First-principles data

| Formula | System | Method | Remark | Result |
|---|---|---|---|---|
| the aqueous oxidation of the Ge-Ge bond of Ge(GeH3)3-GeH3 (a cluster model of germanium) by peracetic acid | 3 further explicit waters, etchant at 1 mol/L, one-step oxidation | PBE0-D3(BJ)/SMD//B3LYP-D4 | this method missed its lab check; the change with temperature is unreliable; B3LYP-D4 and ωB97M-V disagree, so the saddle may be misplaced; ωB97M-V's barriers for Ge and SiGe are far above those from measured etch rates | per-bond log10 TST rate (rate in s⁻¹) for 1 M etchant at T = 80 °C -7.7 |
| reaction in water of the H₂F₃⁻ anion with the silicon nitride model compound Si(NH₂)₃-NHSiH₃ to break the Si–N bond | associative attack at 1 molar etchant, with 3 more water molecules included explicitly | PBE0-D3(BJ)/SMD//B3LYP-D4 | this method missed its lab check; the change with temperature is unreliable; probably overstates the barrier, as another protonated group would leave first; ωB97M-V's Si-N barriers are far below those from measured etch rates | per-bond log10 TST rate (rate in s⁻¹) for 1 M etchant at T = 80 °C 7.4 |
| the aqueous cleavage of the Ge-H bond of Ge(SiH3)3-H (a cluster model of SiGe) by water | 3 further explicit waters, in pure water, direct path with no adduct | PBE0-D3(BJ)/SMD//B3LYP-D4 | this method missed its lab check; the change with temperature is unreliable; ωB97M-V's barriers for Ge and SiGe are far above those from measured etch rates | log10 of the Eyring rate constant per bond (s⁻¹) in pure water at 80 °C -16.1; log10 of the Eyring rate constant per bond (s⁻¹) in pure water at 160 °C -12.1 |
| H₂SO₄-promoted Si–O hydrolysis in water of Si(CH₃)₃-OSiH₃ (a cluster model of low-k organosilicate glass) | 3 extra explicit H2O, [preassociated etchant] = 1 M, associative mechanism | ωB97M-V/C-PCM//B3LYP-D4 | this method missed its lab check; the change with temperature is unreliable | log₁₀(k_TST/s⁻¹) per bond (80 °C, [preassociated etchant] = 1 M) -1.3; log₁₀(k_TST/s⁻¹) per bond (160 °C, [preassociated etchant] = 1 M) -0.3 |
| the aqueous cleavage of the Si-C bond of Si(OH)3-CH2OH (a cluster model of a low-k film, as made or after a plasma) by OH⁻ | 3 further explicit waters, etchant at 1 mol/L, associative path | r²SCAN-D4/SMD//B3LYP-D4 | this method missed its lab check; the change with temperature is unreliable | per-bond log10 TST rate (rate in s⁻¹) for 1 M etchant at T = 80 °C -4.5 |
| Ge-H cleavage by HF(aq) in GeF₃-H | associative attack at 1 molar etchant, with 3 more water molecules included explicitly | LC-ωPBE-D3(BJ)/SMD//B3LYP-D4 | this method missed its lab check; the change with temperature is unreliable; ωB97M-V's barriers for Ge and SiGe are far above those from measured etch rates | per-bond log10 TST rate (rate in s⁻¹) for 1 M etchant at T = 80 °C -1.7 |
| Si(OSiH₃)₂(CH₃)–OSiH₃ + H₂PO₄⁻(aq) (Si–O cleavage, low-k SiCOH cluster model) | associative attack at 1 molar etchant, with 3 more water molecules included explicitly | ωB97M-V/C-PCM//B3LYP-D4 | this method missed its lab check; the change with temperature is unreliable | per-bond log10 TST rate (rate in s⁻¹) for 1 M etchant at T = 80 °C 1.2; per-bond log10 TST rate (rate in s⁻¹) for 1 M etchant at T = 160 °C 1.4 |
| the aqueous cleavage of the Al-O bond of Al(OH)2(H2O)-OSi(OH)3 (a cluster model of a silicate of Al) by HBr | 3 further explicit waters, etchant at 1 mol/L, its parts already together, a path on which the metal first binds the new group | r²SCAN-D4/SMD//B3LYP-D4 | this method missed its lab check; the change with temperature is unreliable; the metal has fewer neighbors than in many solids, so may react far more easily than its film; the metal may hold too few waters; ωB97M-V's barriers on metals are below measured ones; forms with a further bridge, which can be much lower, were left out | log₁₀(k_TST/s⁻¹) per bond (80 °C, [preassociated etchant] = 1 M) 4.0 |
| reaction in water of the OH⁻ anion with the silicon nitride model compound SiF₃-NH₂ to break the Si–N bond | associative attack at 1 molar etchant, with 3 more water molecules included explicitly | r²SCAN-D4/SMD//B3LYP-D4 | this method missed its lab check; the change with temperature is unreliable; ωB97M-V's Si-N barriers are far below those from measured etch rates | per-bond log10 TST rate (rate in s⁻¹) for 1 M etchant at T = 80 °C 6.2 |
| Ga–As bond oxidation in Ga(OH)₂(H₂O)-AsH₂ (GaAs cluster model) by aqueous H₂O₂ | explicit solvation by 4 extra waters, 1 molar etchant, oxidation in more than one elementary step | LC-ωPBE-D3(BJ)/SMD//B3LYP-D4 | this method missed its lab check; the change with temperature is unreliable; the metal has fewer neighbors than in many solids, so may react far more easily than its film; the metal may hold too few waters; ωB97M-V's barriers on metals are below measured ones | per-bond log10 TST rate (rate in s⁻¹) for 1 M etchant at T = 80 °C -6.7 |
| the aqueous cleavage of the Si-N bond of Si(NH2)3-N(CH3)2 (a cluster model of SiCN) by water (helped by H3PO4) | 3 further explicit waters, etchant at 1 mol/L, associative path | ωB97M-V/C-PCM//B3LYP-D4 | this method missed its lab check; the change with temperature is unreliable; probably overstates the barrier, as another protonated group would leave first; ωB97M-V's Si-N barriers are far below those from measured etch rates | per-bond log10 TST rate (rate in s⁻¹) for 1 M etchant at T = 80 °C 2.2; per-bond log10 TST rate (rate in s⁻¹) for 1 M etchant at T = 160 °C 4.4 |
| aqueous oxidation of the Si-Si bond of Si(SiH3)(NH2)(OH)-SiH3 (a cluster model of silicon with nitrogen) by H2O2 | explicit solvation by 3 extra waters, 1 molar etchant, oxidation in more than one elementary step | r²SCAN-D4/SMD//B3LYP-D4 | this method missed its lab check; the change with temperature is unreliable | per-bond log10 TST rate (rate in s⁻¹) for 1 M etchant at T = 80 °C 5.3 |
| oxidation of the Ge–H bond in GeF₃-H by HO₂⁻ in water | explicit solvation by 3 extra waters, 1 molar etchant, oxidation in more than one elementary step | ωB97M-V/C-PCM//B3LYP-D4 | this method missed its lab check; the change with temperature is unreliable; probably too high, as this functional overestimates saddles with a long O-O bond; ωB97M-V's barriers for Ge and SiGe are far above those from measured etch rates | per-bond log10 TST rate (rate in s⁻¹) for 1 M etchant at T = 80 °C -4.3 |
| the aqueous cleavage of the Ge-Si bond of GeF3-SiH3 (a cluster model of SiGe) by F⁻ | 3 further explicit waters, etchant at 1 mol/L, associative path | r²SCAN-D4/SMD//B3LYP-D4 | this method missed its lab check; the change with temperature is unreliable; ωB97M-V's barriers for Ge and SiGe are far above those from measured etch rates | per-bond log10 TST rate (rate in s⁻¹) for 1 M etchant at T = 80 °C -7.4 |
| the aqueous cleavage of the Si-Si bond of SiH3-SiH3 (a cluster model of silicon) by HF2⁻ with NH4⁺ | 3 further explicit waters, etchant at 1 mol/L, its parts already together, associative path | r²SCAN-D4/SMD//B3LYP-D4 | this method missed its lab check; the change with temperature is unreliable | log₁₀(k_TST/s⁻¹) per bond (80 °C, [preassociated etchant] = 1 M) -3.7 |
| the aqueous oxidation of the Si-H bond of SiH2(SiH3)-H (a cluster model of silicon) by H2O2 | 3 further explicit waters, etchant at 1 mol/L, one-step oxidation | ωB97M-V/C-PCM//B3LYP-D4 | this method missed its lab check; the change with temperature is unreliable | per-bond log10 TST rate (rate in s⁻¹) for 1 M etchant at T = 80 °C -10.4 |
| reaction of HF with Ga(OH)₂(H₂O)–PH₂ (model compound for GaP) that cleaves the Ga–P linkage in aqueous solution | 2 additional explicit water molecules, 1 M etchant, pathway in which the metal first binds the incoming group | DLPNO-CCSD(T)/CBS//B3LYP-D4 plus ωB97M-V/SMD solvation | this method missed its lab check; the change with temperature is unreliable; the metal has fewer neighbors than in many solids, so may react far more easily than its film; the metal may hold too few waters; ωB97M-V's barriers on metals are below measured ones | per-bond log10 TST rate (rate in s⁻¹) for 1 M etchant at T = 80 °C 2.1 |
| aqueous WO₂(OH)-OWO₂OH + HF₂⁻ reaction (W–O cleavage, WO₃ cluster model) | 3 additional explicit water molecules, 1 M etchant, pathway in which the metal first binds the incoming group | PBE0-D3(BJ)/SMD//B3LYP-D4 | this method missed its lab check; the change with temperature is unreliable; rough, as its top isn't a saddle; the metal has fewer neighbors than in many solids, so may react far more easily than its film; the metal may hold too few waters; ωB97M-V's barriers on metals are below measured ones; forms with a further bridge, which can be much lower, were left out | per-bond log10 TST rate (rate in s⁻¹) for 1 M etchant at T = 80 °C 7.5 |
| H₃PO₄-induced splitting of the Si–N bond in a water-solvated silicon nitride cluster (Si(NH₂)₂F-NHSiH₃) | no further explicit waters, etchant at 1 mol/L, associative path | LC-ωPBE-D3(BJ)/SMD//B3LYP-D4 | this method missed its lab check; the change with temperature is unreliable; probably overstates the barrier, as another protonated group would leave first; ωB97M-V's Si-N barriers are far below those from measured etch rates | per-bond log10 TST rate (rate in s⁻¹) for 1 M etchant at T = 80 °C 4.4; per-bond log10 TST rate (rate in s⁻¹) for 1 M etchant at T = 160 °C 6.1 |
| aqueous Si(OH)₃-OSiH₃ + OH⁻ reaction (Si–O cleavage, SiO₂ cluster model) | 1 further explicit water, etchant at 1 mol/L, associative path | r²SCAN-D4/SMD//B3LYP-D4 | this method missed its lab check; the change with temperature is unreliable; with so few waters the separated reactants lie too high, so the etchant seems too reactive | per-bond log10 TST rate (rate in s⁻¹) for 1 M etchant at T = 80 °C 5.4 |
| HCl-induced Si–O bond scission in Si(OSiH₃)₂(CH₃)–OSiH₃ (low-k OSG cluster model) in water | 3 more waters included explicitly, 1 mol dm⁻³ etchant with its components already associated, proceeds directly with no adduct | ωB97M-V/C-PCM//B3LYP-D4 | this method missed its lab check; the change with temperature is unreliable | log₁₀(k_TST/s⁻¹) per bond (80 °C, [preassociated etchant] = 1 M) -1.6 |
| the aqueous cleavage of the Ga-Sb bond of Ga(OH)2(H2O)-SbH2 (a cluster model of GaSb) by HF | 3 further explicit waters, etchant at 1 mol/L, a path on which the metal first binds the new group | LC-ωPBE-D3(BJ)/SMD//B3LYP-D4 | this method missed its lab check; the change with temperature is unreliable; the metal has fewer neighbors than in many solids, so may react far more easily than its film; the metal may hold too few waters; ωB97M-V's barriers on metals are below measured ones | per-bond log10 TST rate (rate in s⁻¹) for 1 M etchant at T = 80 °C -3.6 |
| H₃PO₄-induced splitting of the Si–N bond in a water-solvated silicon nitride cluster (Si(NH₂)₃-NHSiF₃) | associative attack at 1 molar etchant, with 3 more water molecules included explicitly | ωB97M-V/C-PCM//B3LYP-D4 | this method missed its lab check; the change with temperature is unreliable; probably overstates the barrier, as another protonated group would leave first; ωB97M-V's Si-N barriers are far below those from measured etch rates | per-bond log10 TST rate (rate in s⁻¹) for 1 M etchant at T = 80 °C -8.1; per-bond log10 TST rate (rate in s⁻¹) for 1 M etchant at T = 160 °C -4.4 |
| aqueous cleavage of the Si-O bond of Si(CH3)(OCH3)(CH2OC(O)(C(CH3)(=CH2)))-OCH3 by acid hydrolysis with H3O⁺ | associative attack at 1 molar etchant, with 3 more water molecules included explicitly | LC-ωPBE-D3(BJ)/SMD//B3LYP-D4 | this method missed its lab check; the change with temperature is unreliable; probably too high, as the hydronium must stay beside the bond | per-bond log10 TST rate (rate in s⁻¹) for 1 M etchant at T = 80 °C 0.9; per-bond log10 TST rate (rate in s⁻¹) for 1 M etchant at T = 160 °C 1.2 |
| aqueous Si(OH)₂F-OSiH₃ + OH⁻ reaction (Si–O cleavage, SiO₂ cluster model) | no further explicit waters, etchant at 1 mol/L, associative path | LC-ωPBE-D3(BJ)/SMD//B3LYP-D4 | this method missed its lab check; the change with temperature is unreliable; with so few waters the separated reactants lie too high, so the etchant seems too reactive | per-bond log10 TST rate (rate in s⁻¹) for 1 M etchant at T = 80 °C 4.2 |
| the aqueous cleavage of the Ge-Si bond of Ge(OSiH3)2(SiH3)-SiH3 (a cluster model of SiGe under its native oxide) by water | 3 further explicit waters, in pure water, direct path with no adduct | r²SCAN-D4/SMD//B3LYP-D4 | this method missed its lab check; the change with temperature is unreliable; ωB97M-V's barriers for Ge and SiGe are far above those from measured etch rates | log10 of the Eyring rate constant per bond (s⁻¹) in pure water at 80 °C -10.7; log10 of the Eyring rate constant per bond (s⁻¹) in pure water at 160 °C -8.0 |
| Ge–Ge bond oxidation in GeH₂(GeH₃)-GeH₃ (a germanium cluster model) by H₂O₂ in aqueous solution | microsolvated by 3 additional waters, 1 mol/L etchant, concerted oxidation | r²SCAN-D4/SMD//B3LYP-D4 | this method missed its lab check; the change with temperature is unreliable; B3LYP-D4 and ωB97M-V disagree, so the saddle may be misplaced; ωB97M-V's barriers for Ge and SiGe are far above those from measured etch rates | per-bond log10 TST rate (rate in s⁻¹) for 1 M etchant at T = 80 °C -4.6 |
| aqueous cleavage of the Ge-Si bond of Ge(OSiH3)2(SiH3)-SiH3 (a cluster model of SiGe under its native oxide) by F⁻ | associative attack at 1 molar etchant, with 3 more water molecules included explicitly | PBE0-D3(BJ)/SMD//B3LYP-D4 | this method missed its lab check; the change with temperature is unreliable; B3LYP-D4 and ωB97M-V disagree, so the saddle may be misplaced; ωB97M-V's barriers for Ge and SiGe are far above those from measured etch rates | per-bond log10 TST rate (rate in s⁻¹) for 1 M etchant at T = 80 °C -9.5 |
| aqueous cleavage of the Y-O bond of Y(OH)2(H2O)-OSi(OH)3 (a cluster model of a silicate of Y) by water | microsolvated by 3 additional waters, hydrolysis in pure water | PBE0-D3(BJ)/SMD//B3LYP-D4 | this method missed its lab check; the change with temperature is unreliable; the metal has fewer neighbors than in many solids, so may react far more easily than its film; the metal may hold too few waters; ωB97M-V's barriers on metals are below measured ones; forms with a further bridge, which can be much lower, were left out | log10 of the Eyring rate constant per bond (s⁻¹) in pure water at 80 °C 7.0; log10 of the Eyring rate constant per bond (s⁻¹) in pure water at 160 °C 7.8 |
| Si–H bond-breaking reaction of SiH₃-H with water in the aqueous phase | 3 additional explicit water molecules, pure water, direct pathway without an adduct | PBE0-D3(BJ)/SMD//B3LYP-D4 | this method missed its lab check; the change with temperature is unreliable | log10 of the Eyring rate constant per bond (s⁻¹) in pure water at 80 °C -5.8; log10 of the Eyring rate constant per bond (s⁻¹) in pure water at 160 °C -3.7 |
| B-O bond-breaking reaction in wet etching of borosilicate glass (modeled as a B(OH)F-OSi(OH)₃ cluster) by aqueous OH⁻ | associative attack at 1 molar etchant, with 3 more water molecules included explicitly | LC-ωPBE-D3(BJ)/SMD//B3LYP-D4 | this method missed its lab check; the change with temperature is unreliable | per-bond log10 TST rate (rate in s⁻¹) for 1 M etchant at T = 80 °C 2.7 |
| aqueous Si(OH)₂F-OSi(OH)₃ + OH⁻ reaction (Si–O cleavage, SiO₂ cluster model) | no further explicit waters, etchant at 1 mol/L, associative path | PBE0-D3(BJ)/SMD//B3LYP-D4 | this method missed its lab check; the change with temperature is unreliable; with so few waters the separated reactants lie too high, so the etchant seems too reactive | per-bond log10 TST rate (rate in s⁻¹) for 1 M etchant at T = 80 °C 7.2 |